DFT results

zinc-blende ZnS in F-43m, Re on Zn's site / r2SCAN with HSE06 band edges (remark: spin-orbit coupling matters here, and is left out; less sure for a partly filled d or f shell; the host's gap may be too narrow) / trap level E<sub>t</sub> − E<sub>v</sub> (+/2+) 0.79 eV / trap depth E<sub>c</sub> − E<sub>t</sub> (+/2+) 2.59 eV / trap level E<sub>t</sub> − E<sub>v</sub> (0/+) 2.32 eV / donor ionization energy (0/+) 1.05 eV / acceptor ionization energy (−/0) 3.24 eV / trap depth E<sub>c</sub> − E<sub>t</sub> (−/0) 0.14 eV
zincblende SiGe, silicon-site rhenium (Re<sub>Si</sub>), an ordered alloy, charge +1, spin 1, about Td symmetry, nucleus: Re with 4 Ge at 2.46 Å, part of the defect and with the most spin / r2SCAN on HSE06 geometries / Voronoi atomic spin population ρ 1.743 electrons
monoclinic ZrO<sub>2</sub>, oxygen-site tellurium (Te<sub>O</sub>), charge -1, spin 1/2, on the O site with 3 Zr at a mean 2.09 Å, about C1 symmetry, nucleus: Zr with 7 O at 2.04 to 2.30 Å, 3.07 Å from the atom with the most spin / r2SCAN on HSE06 geometries (remark: hardly checked against measurements for such a metal; much of the isotropic part may be the PAW potential's error; the isotropic part is numerically unsure by about 3 MHz; the orbital term is left out, and may be large; the isotropic part lacks core polarization; in a test radical the isotropic part was over 25% off the all-electron value) / a<sub>iso</sub>(⁹¹Zr) 29.1 MHz
wurtzite Al0.75Sc0.25N with C on 4.17% of the anion sites and O on 4.17% of the anion sites, stress-free, one quasi-random Al36Sc12C2N44O2 cell, uniform polarization reversal through the layered hexagonal structure / r2SCAN+rVV10 (remark: this method missed its lab check; real films switch at far lower fields) / forward-switching intrinsic E<sub>c</sub>, from the steepest gradient of the energy–polarization path 15.3 MV/cm / intrinsic coercive field from the maximum slope of the switching path, backward 15.6 MV/cm
an α-In2Se3-type monolayer of GaInS3 (S-Ga-S-In-S from the bottom), relaxed from a polar start, fourfold metal below and sixfold above / HSE06 on r2SCAN+rVV10 geometries (remark: not checked against measurements) / calculated band gap E<sub>g</sub> 1.85 eV
bare Ru(0001) surface, surface Ru atom (bonded to H and 9 Ru; level with the adsorbate-free surface's top heavy atom) beside intact adsorbed (3-aminopropyl)triethoxysilane, adsorbed at a surface density of 0.63 × 10¹⁴ per cm² / r2SCAN ΔSCF on r2SCAN+rVV10 geometries (remark: its lab check passed, but had no case like this) / BE(Ru 3d5/2) relative to the Fermi edge with single-line experimental calibration 279.65 eV / Ru 3d5/2 CLS relative to the substrate component -0.35 eV / initial-state component of the Ru 3d5/2 binding energy shift with respect to the substrate line -0.29 eV / relaxation contribution to the Ru 3d5/2 chemical shift with respect to the substrate peak -0.06 eV
a 6-atom W cluster on hydroxylated monoclinic HfO2(-111), with 2.3 terminal OH and 2.3 bridging OH per nm², lowest form found, unreacted with the surface / r2SCAN+rVV10 (remark: this method missed its lab check; rests on an intact structure that is metastable against reacting with the surface; a lower structure may have been missed) / energy gain per atom on clustering of isolated adatoms (positive if clustering is favourable) 2.94 eV / detachment energy of one atom to an isolated adatom 3.80 eV / formation energy per atom relative to the bulk metal 3.04 eV / cluster binding energy per atom with respect to atoms in vacuum (> 0 if bound) 5.31 eV / energy cost of dividing into two surface-bound clusters with 4 and 2 atoms 5.08 eV / energy cost of dividing into two surface-bound clusters with 3 and 3 atoms 5.52 eV
alpha-Al<sub>2</sub>O<sub>3</sub>, aluminum-site cobalt (Co<sub>Al</sub>), charge +1, spin 1/2, about C3 symmetry, nucleus: Al with 6 O at 1.84 to 1.98 Å, 2.8 Å from the atom with the most spin, mean of 3 alike / hybrid DFT (HSE06) (remark: the isotropic part lacks core polarization) / isotropic component of the aluminum-27 hyperfine interaction 5.30 MHz / ²⁷Al anisotropic hyperfine constant b (A∥ = a + 2b) 1.23 MHz
3C-SiC(001)-2×1, otherwise covered with H, reaction SiH4(g) → SiH3* + H* (dissociative adsorption) at the two atoms of one dimer (bare Si and bare Si), in-plane supercell area 1.52 nm² / transition-state theory on r2SCAN+rVV10 (remark: this method missed its lab check on barriers) / base-10 logarithm of the per-site rate (s⁻¹, per free site) of barrier crossing from the gas at 1 Torr and 1100 °C 4.1 / base-10 logarithm of the per-site rate (s⁻¹, per free site) of barrier crossing from the gas at 1 Torr and 1350 °C 4.0 / base-10 logarithm of the per-site rate (s⁻¹, per free site) of barrier crossing from the gas at 1 Torr and 1600 °C 4.0 / log10 k<sub>ads</sub>→TS (k in s⁻¹) at 1100 °C 12.1 / log10 k<sub>ads</sub>→TS (k in s⁻¹) at 1350 °C 12.1
β-Si3N4(0001) with 6.0 NH2 and 6.0 NH per nm², reaction Cr(CO)6 → Cr(CO)5* + CO (neutral ligand's displacement), 1.50 nm² cell / transition-state theory on HSE06-D3(BJ)//r2SCAN+rVV10 (remark: not checked against measurements) / log10 k<sub>ads</sub>→TS (k in s⁻¹) at 300 °C -0.7 / log10 k<sub>ads</sub>→TS (k in s⁻¹) at 400 °C 1.4
cubic N1 Ta1 in Fm-3m, unsupported nanowire of diameter 0.65 nm with its axis along [111], made, 24 atoms/cell, cell formula Ta<sub>12</sub>N<sub>12</sub> / RPBE on rescaled r2SCAN geometries (remark: not checked against measurements; partly reconstructed from the ideal cut) / formation energy per atom relative to the parent bulk crystal at 0 K 0.670 eV/atom / (E − E<sub>bulk</sub>)/A at 0 K (A the nominal surface area) 1.62 J/m^2
wurtzite AlN in P63mc, B on Al's site next to Zr on Al's site, charge +1 / DFT (r2SCAN) / Bader charge on a single N atom at 3.3 Å from the defect centre -2.39 e / Bader charge on a single Al atom at 3.4 Å from the defect centre 2.40 e / Bader charge on a single N atom at 3.5 Å from the defect centre -2.19 e / Al Bader charge (mean of 3 atoms, 4.0 Å from defect centre) 2.40 e / Bader charge on a single Al atom at 4.6 Å from the defect centre 2.40 e
B on Zr's site in amorphous Ru50Zr50, mean over sites / DFT (r2SCAN) (remark: not checked against measurements; a learned potential made the glass; some hops differ from the host atom's; only 1 site gave a value; sites were chosen for an easy hop of the host's atom) / E<sub>b</sub>(solute–V_Zr), neighbouring pair, positive for attraction -0.45 eV
gas-phase protolysis MoCp2Cl2 + CH3OH → Mo(CH3O)Cp2Cl + HCl / PBE0-D3(BJ)//ωB97X-D3(BJ) (remark: the same calculation in ωB97M-V missed its lab check on activation energies) / activation enthalpy at 298 K relative to the separated reactants on the singlet surface 93.8 kJ/mol
InGaZnO<sub>4</sub> (amorphous, low density, 5.53 g/cm³), Ga atom (bonded to 4 O; 2.57 Å from the defect) at two interstitial H from a split H2 (charge 0; as one H on metal and a hydroxyl; the metals nearest to either H are Zn at 1.7 Å, Zn at 1.7 Å, Zn at 2.3 Å, Ga at 2.4 Å and Ga at 2.6 Å) / DFT (r2SCAN) (remark: such values missed their lab check; a learned potential made the glass) / nuclear quadrupole coupling constant C_Q of ⁷¹Ga 9.0 MHz / quadrupolar asymmetry parameter η<sub>Q</sub> 0.85
A-type La<sub>2</sub>O<sub>3</sub>, lanthanum-site strontium next to lanthanum-site silicon (Sr<sub>La</sub>–Si<sub>La</sub>), charge +1, spin 1/2, about C1 symmetry, nucleus: O with 1 Si at 1.65 Å and 2 La at 2.62 to 2.73 Å, 2.8 Å from the atom with the most spin / r2SCAN on HSE06 geometries (remark: a lower, rearranged state exists) / e²qQ/h for ¹⁷O -2.52 MHz / Voronoi atomic spin population ρ 0.076 electrons
orthorhombic Si1 Ti1 in Pnma, vacancy-mediated palladium diffusion, replacing titanium, paired with a titanium vacancy, with b < c < a / DFT (r2SCAN) / Bader charge on Pd in the most stable configuration -0.53 e / magnetic moment of the palladium atom in the minimum-energy configuration 0 Bohr magnetons / relaxation volume Ω<sub>rel</sub> of the lowest-energy state -2.0 Å³ / closest Pd-Si contact in the lowest-energy structure 2.47 Å / closest Pd-Ti contact in the lowest-energy structure 3.18 Å
GaN(0001) with OH on 75% and H<sub>2</sub>O on 25% of the top-layer Ga atoms, reaction O-H* + SiH3(NiPr2) → O-SiH3* + HNiPr2 (first ligand exchange), in-plane supercell area 1.05 nm² / r2SCAN+rVV10 (remark: other bonds change too; the polar slab has an unscreened field) / ΔZPE of the activation barrier (from an intermediate) 0.02 eV / ΔZPE of the transition state relative to the separated reactants 0.10 eV / difference in zero-point energy between the separated products and the separated reactants (products minus reactants) 0.02 eV
CH<sub>2</sub>CHNH<sub>2</sub>* → CHCHNH<sub>2</sub>* + H* on Co/Si-terminated CoSi<sub>2</sub>(110) / optB88-vdW//rev-vdW-DF2 (remark: not checked against measurements) / ΔE<sub>rxn</sub> (species adsorbed separately) 0.19 eV
amorphous In-Ga-Zn oxide (In:Ga:Zn = 1:2:1), Ga atom (bonded to 4 O; 3.87 Å from the defect) at interstitial H (charge -1; as H on metal; nearest metals Ga at 1.6 Å, Zn at 2.1 Å, In at 2.8 Å, Zn at 3.0 Å and Zn at 3.2 Å) / HSE06 on r2SCAN geometries (remark: such values missed their lab check; a learned potential made the glass; usually not the lowest form at this charge) / nuclear quadrupole coupling constant C_Q of ⁷¹Ga 20.9 MHz
H-occupied O vacancy in amorphous In-Sc oxide with In:Sc = 5:1, mean of the values at the individual sites / HSE06 (relaxed in HSE06) + transition-state theory with r2SCAN prefactors (remark: a learned potential made the glass; not checked against measurements; in r2SCAN it would probably ionise first at some sites) / log10(k/s⁻¹) for the lowest-barrier M–H → hydroxyl conversion at 100 °C, q = +1 -5.8 / log10(k/s⁻¹) for the lowest-barrier M–H → hydroxyl conversion at 250 °C, q = +1 -0.4 / log10(k/s⁻¹) for the lowest-barrier M–H → hydroxyl conversion at 400 °C, q = +1 2.7
2H-MoTe<sub>2</sub>, molybdenum-site gadolinium (Gd<sub>Mo</sub>), under the most favourable growth conditions for the dopant, Δμ_Gd = -3.91 eV and Δμ_Mo = -0.55 eV relative to the elemental phases / r2SCAN+rVV10 with HSE06 band edges (remark: the defect may not keep this charge in a larger cell; the guest's 4f shell is frozen; not checked against measurements) / formation energy (charge +1, Fermi level at VBM) 3.08 eV
the reaction HI* → H* + I* on Mo(321) precovered with 6.3 I per nm², 1.11 nm² cell / harmonic transition-state theory on RPBE//rev-vdW-DF2 (remark: any barrier to entering the layer is left out) / log10 γ (reaction probability per gas-phase collision with the surface, no blocking by the layer, 300 °C) -4.9
S transport along the coincidence interface of Ru(0001) with TiN(111), N-terminated, lattices matched 16:13 by surface cells, in-plane rotation 13.9°, TiN lattice strained to fit by 0.3% and 0.3% / RPBE (remark: the same calculation in r2SCAN missed its lab check; an idealized interface) / vacancy-mediated migration barrier of substitutional S on Ru sites along [2-1-10], as an S–vacancy pair 1.80 eV / vacancy-mediated migration barrier of substitutional S on Ru sites along [01-10], as an S–vacancy pair 1.80 eV
ZnO (P63mc) at a doping level of 1.2×10²¹ cm⁻³ (2.78% substitution of Zn by P), periodic neutral dopants, r2SCAN lattice of the undoped material, dopant site symmetry m, SOC not included / DFT (r2SCAN) (remark: not checked against measurements; another form is close in energy, and other methods may prefer it) / rms electron–impurity matrix element times supercell volume at momentum transfer 0.60 Å⁻¹, 1.05 eV from the band edge 140 eV Å³
Si, substitutional zinc dopant next to a substitutional selenium dopant (Zn<sub>Si</sub>–Se<sub>Si</sub>), lowest-energy configuration for each charge state / hybrid DFT (HSE06) / ΔE<sub>f</sub> (q = +1, E<sub>F</sub> = E<sub>VBM</sub>) at a hydrostatic volume change ΔV/V<sub>0</sub> = -1.5% 68 meV / ΔE<sub>f</sub> (q = +1, E<sub>F</sub> = E<sub>VBM</sub>) at a hydrostatic volume change ΔV/V<sub>0</sub> = +1.5% -70 meV / ΔE<sub>f</sub> at -2% biaxial strain in the (001) plane, lowest-energy defect orientation, q = +1, E<sub>F</sub> = E<sub>VBM</sub> 103 meV / ΔE<sub>form</sub> (-1% strain, uniaxial stress ∥ [110], q = +1, E<sub>F</sub> at VBM, most stable orientation) 42 meV / ΔE<sub>form</sub> (+1% strain, uniaxial stress ∥ [110], q = +1, E<sub>F</sub> at VBM, most stable orientation) -20 meV
(0001) face of wurtzite-structure ZnO after hydroxylation, carrying 5.6 OH bridges per nm², surface O atom (bonded to 3 Zn, and to Zn of the adsorbate; level with the adsorbate-free surface's top heavy atom) beside the adsorbed product of the step O-ZnEt* + N2O → O-Zn(OEt)* + N2 (earlier: ZnEt2 binds at O-H and loses Et as C2H6), adsorbed at a surface density of 0.92 × 10¹⁴ per cm² / r2SCAN ΔSCF on r2SCAN+rVV10 geometries (remark: its lab check passed, but had no case like this; the slab has an unscreened polarization field; the product may have lower forms) / relaxation contribution to the O 1s chemical shift with respect to the substrate peak -0.10 eV
zircon-type ZrSiO<sub>4</sub>, silicon-site manganese (Mn<sub>Si</sub>) / DD-RSH-CAM (remark: less sure for a partly filled d or f shell; this method missed its lab check) / trap level E<sub>t</sub> − E<sub>v</sub> (0/+) 1.76 eV / donor ionization energy (0/+) 6.23 eV / acceptor ionization energy (−/0) 3.00 eV / trap depth E<sub>c</sub> − E<sub>t</sub> (−/0) 5.00 eV / trap level E<sub>t</sub> − E<sub>v</sub> (2−/−) 4.70 eV / trap depth E<sub>c</sub> − E<sub>t</sub> (2−/−) 3.30 eV
β-Ga<sub>2</sub>O<sub>3</sub>, hydrogen interstitial next to gallium-site iron (H<sub>i</sub>–Fe<sub>Ga</sub>), Ga site with O coordination number 6 and average bond distance 2.00 Å, supercell moment 5 μB for charge +1, 4 μB for charge 0, metastable atomic arrangement for charge +1 / hybrid DFT (HSE06) / trap level E<sub>t</sub> − E<sub>v</sub> (0/+) 3.05 eV / donor ionization energy (0/+) 1.15 eV
c-BN:S (F-43m) with S_N on 1.56% of N sites, 1.3×10²¹ cm⁻³, periodic neutral impurities, r2SCAN lattice of the undoped host, spin-orbit coupling neglected / LAK on r2SCAN geometries (remark: not checked against measurements) / carrier group velocity at the Fermi surface divided by that of the pristine host band, corrected for the array's zone folding 0.96 / spectral weight retained by the unfolded band at E<sub>F</sub> 96 % / fraction of the band's weight on sulfur at the Fermi surface 6.2 % / projected weight of the undoped band on the atom to be replaced, at the Fermi surface 0.6 %
(V_O + 2H) defect near the interface of amorphous SiO<sub>2</sub> with a MoS<sub>2</sub> monolayer, depth in a-SiO<sub>2</sub> = 1.8 Å, relative to interface 1 / HISS (remark: one site in one model; includes a wider rearrangement of the stack; the passivant doesn't stay bonded at the defect; not checked against measurements) / total binding energy with respect to 2 isolated H atoms (positive = stable), with the charge state held at +2 3.46 eV
diamond (C), substitutional lithium dopant (Li<sub>C</sub>), total magnetic moment 3 μB for q = 0 and 2 μB for q = -1 / DD-r2SCAN (remark: the spin is unsure; such values missed their lab check) / spectral width of the emission at T = 0 K (e⁻ capture, initial q = 0) 0.27 eV / emission FWHM at 0 K for hole capture in charge state -1 0.24 eV